wurtzite gallium nitride, sodium dopant on a gallium site (Na$_{Ga}$), charge 0, spin 1, about Cs symmetry, nucleus: Na with 4 N at 2.18 to 2.25 Å, part of the defect, 2.25 Å from the atom with the most spin by r2SCAN on HSE06 geometries (remark: the isotropic part lacks core polarization) => ²³Na Fermi contact term -19.5 MHz, ²³Na axial hyperfine parameter b (with A∥ = a + 2b) -5.18 MHz
MFM capacitor of tetragonal (P4mm) BaTiO$_3$ (001) with its Rh-terminated RhAl(001) top and bottom electrodes shorted, 16 cation planes thick, ending in TiO2 below and BaO above, CsCl-type RhAl strained to fit the film, abrupt single-domain model, polarized toward the top interface, reached by spontaneous reversal from the opposite polarity by RPBE on r2SCAN+rVV10 geometries (remark: the same calculation in HSE06 missed its lab check; the electrode is strained by up to 5.7%; a band edge may be pinned at the Fermi level) => electron barrier Φ$_e$ at the interface with negative bound polarization charge 0.25 eV, electron SBH at the interface on the head side of the polarization vector 0.42 eV, φ$_{Bp}$ at the interface where P points from the electrode into the film 1.66 eV, Schottky barrier for holes Φ$_{Bp}$ (P toward the contact) 1.49 eV
Al/Ni-terminated NiAl(110) with adsorbed NO by rev-vdW-DF2 => shortest N-Ni distance (adsorbate N, surface Ni) 1.90 angstrom, shortest N-Al distance (adsorbate N, surface Al) 1.94 angstrom, shortest O-Al distance (adsorbate O, surface Al) 1.86 angstrom, internal N-O bond length of the adsorbate 1.44 angstrom
gaseous BFI2⁺, doublet, rearranged, cation of: fluorodiiodoborane by ωB97X-D3(BJ) => B-F internuclear distance 1.278 angstrom, shortest B–I interatomic distance 2.115 angstrom
electron-induced dipolar dissociation of gaseous CF$_3$CHFCHF$_2$ into F⁻ and rearranged CHF$_2$CHCF$_3$⁺, parent molecule: 1,1,1,2,3,3-hexafluoropropane by ωB97M-V//ωB97X-D3(BJ) (remark: not checked against measurements) => thermochemical reaction threshold ΔE(0 K) 10.36 eV
non-crystalline Ga-Zn oxide of metal composition Ga:Zn = 1:1, Zn atom (bonded to 4 O; 3.72 Å from the defect) at an O vacancy holding two H (charge 0; as two H on metals; the missing O was bonded to 2 Ga and 2 Zn; nearest metals Ga at 1.9 Å, Zn at 2.3 Å, Zn at 2.7 Å, Zn at 3.0 Å and Ga at 3.0 Å) by r²SCAN (remark: not checked against measurements; a learned potential made the glass; with the core hole its sign may differ) => Zn 1s binding energy shift in the initial-state approximation, relative to the Zn mean in the pristine film -0.86 eV, initial-state Zn 1s core-level binding energy shift relative to the same atom in the defect-free structure -0.12 eV
amorphous SiBCN network in which 8% of the atoms are hydrogen (simulation cell Si$_{28}$B$_{24}$N$_{54}$C$_8$H$_{10}$), reaction Si-N + NH3 → Si-NH2 + H-N of one molecule with one Si-N bond, one typical site: 1.74 Å bond, attacked Si with 4 N neighbors, leaving N with 1 B and 2 Si neighbors, angles to the bond 116° and 121° by r2SCAN on r2SCAN+rVV10 geometries (remark: not checked against measurements; the glass is a bond-switching model; other bonds change too; this glass's gap and easiest reactions may be those of defects) => E(pre-reaction complex) − E(empty glass) − E(free molecule) 0.67 eV
N vacancy near the interface of SiO$_2$ deposited on the polar faces of GaN, 3.9 Å deep in GaN from interface 1, the Ga-polar (0001) face of GaN in contact with SiO$_2$, 4-fold Ga coordinated by HSE06 (remark: one site in one model; not converged with the cell's size; this method missed its lab check) => energy of the +3/+1 transition level relative to the valence-band edge of GaN 0.52 eV, distance below the GaN CBM of the Fermi level at which charge states +3 and +1 have equal formation energy 2.69 eV, defect level (+3/+1) above E$_V$ of a-SiO$_2$ 1.54 eV, CTL (+3/+1) depth below the a-SiO$_2$ CBM 5.93 eV
α-cristobalite SiO$_2$(101) with 4.9 Q3 silanols (single Si-OH) per nm², reaction O-SiMe2(NMe2)* + MeOH → O-SiMe2(OMe)* + HNMe2 (co-reactant's ligand exchange; following O-H* + SiMe2(NMe2)2 → O-SiMe2(NMe2)* + HNMe2; the grafted Si is bonded to one O of the surface), 1.63 nm² supercell by transition-state theory on ωB97M-V//r2SCAN+rVV10 with a CCSD(T) cluster correction (remark: r2SCAN+rVV10 missed its lab check on barriers; a higher saddle may lie on the way) => log10 of the surface reaction rate constant in s⁻¹, starting from the adsorbed state, at 100 °C -2.8, log10 of the surface reaction rate constant in s⁻¹, starting from the adsorbed state, at 200 °C 0.5, log10 of the surface reaction rate constant in s⁻¹, starting from the adsorbed state, at 300 °C 2.6, log10 of the surface reaction rate constant in s⁻¹, starting from the adsorbed state, at 400 °C 4.1
α-alumina, nitrogen at an interstitial site (N$_{i}$), defects of charge -3 at 1×10²⁰ cm⁻³, no scattering by free electrons or holes, mean over crystal directions by r2SCAN + T-matrix and Boltzmann transport (remark: this method missed its lab check on dopants that give free carriers; the defect's scattering is probably a little low) => κ$_L$ at 200 K 47.3 W/mK, κ$_L$ at 400 K 21.1 W/mK, κ$_L$ at 600 K 14.6 W/mK
the reaction Mo(NH3)F5* → MoF5* + NH3* on Mo/N-terminated β-Mo2N(001) by optB88-vdW//rev-vdW-DF2 (remark: this method puts whole depositions too far uphill; the program warned about an electronic state) => Δ$_r$E for separately adsorbed species -1.47 eV
NH$_2$/NH-terminated a-Si$_3$N$_4$ after NH$_2$ → F exchange at 3.4 sites/nm² (rearranged structure), removal of one surface atom as SiF4(g), 1.16 nm² supercell by rev-vdW-DF2//r2SCAN+rVV10 (remark: not checked against measurements; an upper bound; one patch of a glass that a learned potential made) => removal energy at the easiest site found, with any ligands taken from the surface 10.02 eV
[$\bar{1}$11] symmetric tilt GB Σ13(431) of fcc-Ag by RPBE (remark: not checked against measurements) => work of separation 0.92 J/m^2
bare Ir(100), 1.18 nm² cell by RPBE//r2SCAN+rVV10 => WF 5.40 eV
HfO$_2$-covered GaN(0001), O atom (bonded to 5 Hf at 2.14 to 2.74 Å; 3.2 Å into the amorphous HfO2 from the interface at the N face (000-1) of GaN) in a stack by r2SCAN ΔSCF on HSE06 geometries (remark: atoms' shifts narrowly missed their lab check; one small model of the interface) => O 1s core-level shift with respect to the mean binding energy in the a-HfO$_2$ interior -0.24 eV
amorphous Al$_2$O$_3$/amorphous InGaZnO$_4$ heterostructure, model's 4 O atoms bonded to two Al and one In in the amorphous Al2O3 in a stack by PBEsol on HSE06 geometries (remark: atoms' shifts narrowly missed their lab check; one small model of the interface; the band offset between the layers probably has the wrong sign) => mean initial-state O 1s binding energy shift relative to the average in the amorphous InGaZnO$_4$ interior -0.80 eV, lower end of the range of initial-state O 1s binding energy shifts from the average line inside the amorphous InGaZnO$_4$ -1.18 eV, max. initial-state O 1s BE shift (vs. mean BE inside the a-InGaZnO$_4$) -0.60 eV
amorphous In-Ga-Zn-O (In:Ga:Zn = 1:3:2), Zn atom (neighbours O at 1.90, 1.94, 2.02 and 2.15 Å; nearest metal Zn at 2.78 Å; 1.58 Å from the defect) at an O vacancy (charge +1; the missing O was bonded to 2 Ga and 2 Zn; nearest metals Zn at 1.6 Å, Ga at 1.8 Å, Ga at 2.3 Å, Zn at 2.4 Å and Ga at 3.4 Å) by LAK on r2SCAN geometries (remark: not checked against measurements; a learned potential made the glass; the isotropic part lacks core polarization; this form is never the stable one in HSE06) => isotropic ⁶⁷Zn hyperfine coupling constant 44.6 MHz, zinc-67 principal hyperfine parameter A of smallest magnitude 38.4 MHz, principal ⁶⁷Zn hyperfine coupling constant of intermediate magnitude 40.0 MHz, ⁶⁷Zn hyperfine principal value (largest in magnitude) 55.6 MHz
gas-phase reaction Hf(CH3O)3Cp + Si(OH)2(OSiH3)2 → Hf(OSi(OH)(OSiH3)2)(CH3O)3 + CpH, second reactant: a molecular model of a geminal silanol; surface modeled: silica by transition-state theory with Eckart tunneling on r2SCAN-D4//ωB97X-D3(BJ) (remark: not checked against measurements) => log10 of the high-pressure-limit rate constant (cm³ molecule⁻¹ s⁻¹) at 100 °C -19.0, log10 of the high-pressure-limit rate constant (cm³ molecule⁻¹ s⁻¹) at 200 °C -18.8, log10 of the high-pressure-limit rate constant (cm³ molecule⁻¹ s⁻¹) at 300 °C -18.7, log10 of the high-pressure-limit rate constant (cm³ molecule⁻¹ s⁻¹) at 400 °C -18.6
gaseous GeMe(iPr), name: isopropyl(methyl)germanium by ωB97M-V//ωB97X-D3(BJ) (remark: not checked against measurements) => adiabatic electron affinity E$_{ea}$ 0.60 eV
bare Mo(110), reaction AlEt3 → C6H14Al* + H* (by C-H scission; AlEt3 = triethylaluminium) at a full inhibitor layer of aniline (bound by aniline → C6H6N* + ½ H2; 2.6 per nm²), 1.54 nm² cell by optB88-vdW//r2SCAN+rVV10 (remark: not checked against measurements) => ΔE‡ relative to the separated reactants 0.98 eV, transition-state energy relative to the adsorbed state 2.12 eV, shift of the transition-state energy by the inhibitor, inhibited less uninhibited surface, each at its best site 2.71 eV
gas-phase reaction RhI3 → RhI2 + I by PBE0-D3(BJ) (remark: not checked against measurements; a ground state's spin is unsure) => ΔH$_r$(T = 298 K) 161.8 kJ mol⁻¹, ΔrS at 298 K, 1 bar 130 J/(mol K)
amorphous InGaZnO4 of low density (5.53 g/cm³), In atom (bonded to 6 O; 2.85 Å from the defect) at an O vacancy holding two H (charge 0; as two H on metals; the missing O was bonded to 2 In, 1 Ga and 1 Zn; nearest metals Ga at 1.7 Å, Zn at 2.1 Å, In at 2.5 Å, In at 2.8 Å and Ga at 2.9 Å) by r²SCAN (remark: not checked against measurements; a learned potential made the glass; with the core hole its sign may differ) => In 1s binding energy shift in the initial-state approximation, relative to the In mean in the pristine film -0.10 eV, initial-state In 1s core-level binding energy shift relative to the same atom in the defect-free structure -0.28 eV
RhF* → Rh* + F* on N-precovered Rh(111) (6.0 N/nm²), supercell area of 1.01 nm² by rev-vdW-DF2 (remark: this method missed its lab check on clean surfaces' barriers; the layer has a lower arrangement that the search missed) => reaction barrier measured from the adsorbed reactant 0.81 eV, reverse reaction barrier with respect to separately adsorbed products 0.42 eV, E$_{TS}$(covered) − E$_{TS}$(clean), both relative to the gas phase 0.07 eV
a-HfO$_2$ with a surface OH coverage of 6.7 per nm², tetrakis(dimethylamido)hafnium adsorbed on a full inhibitor layer of butanethiol (bound by BuSH + OH* → C4H9S* + H2O; 3.3 per nm²), less one molecule per cell,, surface cell area 1.19 nm² by transition-state theory on r2SCAN+rVV10 (remark: not checked against measurements; one patch of a glass that a learned potential made; with estimated vibrations) => log10(k$_{des}$/s⁻¹) for molecular desorption at 150 °C 12.2
the reaction AlCpCl* → Al(Cp)* + Cl* on Al/Co-terminated CoAl(110) by r2SCAN+rVV10//rev-vdW-DF2 (remark: this method puts whole depositions too far uphill; the slab's lower magnetic state isn't used) => Δ$_r$E for separately adsorbed species 0.43 eV
clean Si0.5Ge0.5(001)-2×1, band of the rock of GeH3 bonded to Si (mixed with the motion of the slab's own bonds; 2 modes per cell) at the reacting site after the step GeH4(g) → GeH3* + H* (at the two atoms of one dimer (bare Si and bare Si)), 2.5 nm² surface cell by r2SCAN+rVV10 (remark: not checked against measurements; this method's intensities are noisy on Si and Ge, and weak ones by twofold or more; the product may have lower forms) => I$_{IR}$ per cell (E ⊥ surface) 0.7 km/mol
Zn-Si co-doped wurtzite AlN with 8.33% Zn and 8.33% Si on the cation sites, (0001)-oriented film at +3% biaxial strain, single Al$_{40}$Zn$_4$Si$_4$N$_{48}$ special quasirandom structure by r2SCAN+rVV10 (remark: not checked against measurements) => lattice parameter a 3.194 angstrom, unit-cell edge c 4.897 angstrom
gas-phase reaction HfCpCl3 + cyclo[NHSiH2NHSiH2] → Hf(NHSiH2NHSiH2Cl)CpCl2, second reactant: a molecular model of a silazane ring of two Si; surface modeled: silicon nitride by transition-state theory with Eckart tunneling on ωB97M-V//ωB97X-D3(BJ) (remark: not checked against measurements; a structure keeps a stray imaginary mode; overstated, as the saddle lies below the reactants) => log10 P$_{rxn}$ (per collision, T = 100 °C, high-pressure limit) -5.8, log10 P$_{rxn}$ (per collision, T = 200 °C, high-pressure limit) -6.1, log10 P$_{rxn}$ (per collision, T = 300 °C, high-pressure limit) -6.3, log10 P$_{rxn}$ (per collision, T = 400 °C, high-pressure limit) -6.4
gas-phase electron-impact dissociative ionization e + GeH$_2$(NH$_2$)$_2$ → GeH$_2$(NH$_2$)⁺ + NH$_2$ + 2e by CCSD(T)//ωB97X-D3(BJ) (remark: not checked against measurements) => thermochemical reaction threshold ΔE(0 K) 10.45 eV
a-TiO$_2$ with a surface OH coverage of 4.1 per nm², HfCl4 adsorbed on a full inhibitor layer of acetylacetone (enol) (bound by Hacac + OH* → C5H7O2* + H2O; 2.0 per nm²), surface cell area 1.46 nm² by transition-state theory on ωB97M-V//r2SCAN+rVV10 (remark: not checked against measurements; one patch of a glass that a learned potential made; with estimated vibrations) => Arrhenius activation energy of molecular desorption at 250 °C 2.08 eV, log10(k$_{des}$/s⁻¹) for molecular desorption at 150 °C -6.4, log10(k$_{des}$/s⁻¹) for molecular desorption at 250 °C -1.6, log10(k$_{des}$/s⁻¹) for molecular desorption at 350 °C 1.6
amorphous In-Ga-Zn oxide (In:Ga:Zn = 1:1:2), In atom (bonded to 5 O at 2.05 to 2.26 Å), defect-free, quenched sample 2 by r²SCAN (remark: such values missed their lab check, which had only other elements; a learned potential made the glass) => ¹¹⁵In quadrupolar coupling constant C_Q 121 MHz, asymmetry η$_Q$ of the quadrupole coupling tensor 0.09
Cu (111), bare, reaction Hacac → C5H7O2* + H* (by C-H scission; Hacac = acetylacetone (enol)), supercell area 0.88 nm², p$_{gas}$ = 10 Pa by transition-state theory on r2SCAN+rVV10 (remark: this method missed its lab check on sticking probabilities; assumes that the H is carried off) => log10(r$_{net}$ / s⁻¹) per site at 150 °C, competing reactions neglected -0.8, log10(r$_{net}$ / s⁻¹) per site at 250 °C, competing reactions neglected -0.9, log10(r$_{net}$ / s⁻¹) per site at 350 °C, competing reactions neglected -0.9, log10(r$_{net}$ / s⁻¹) per site at 450 °C, competing reactions neglected -0.9